Compound  Space group  System  Functional  Remark  Result
BaZnHgAlGe  C2  -  r2SCAN meta-GGA  -  volume per atom 23.5 Å³/atom
Na3Ba3AsSb2  P-62m  (10-10) surface, 14.4 Å film  HSE06 hybrid DFT  -  electron affinity 2.07 eV
CsO$_3$V(010) slab  Pbcm  t$_{film}$ = 6.1 Å  r2SCAN meta-GGA  -  electron affinity 2.75 eV
Ag$_2$GeTe$_3$  Cmc2$_1$  -  r2SCAN meta-GGA  doubtful: the gap is so narrow that the bands may be inverted  CBM effective mass 0.06 mₑ
Cu$_4$La$_3$Pt$_2$  -  slab cut parallel to the (001) plane, ~8 Å thick ({10-11} of the parent hexagonal lattice), outermost Cu replaced by Ni  MVS  -  electron work function 2.81 eV
BaCuBi  P-6m2  (11-20) surface, 11.6 Å film  DFT (PBEsol)  doubtful  electron work function 3.31 eV
AlFeMnMo(110) slab  F$\bar{4}$3m  t$_{film}$ = 6.1 Å  rMS-RPBEl  doubtful: it includes the strain energy of another functional's geometry  surface energy 2.61 J/m^2
Au3GaSn  P21/m  (010) surface, 4.2 Å film  HSE12s+SOC  -  density of states within about 0.2 eV of the Fermi energy 0.353 states/eV per atom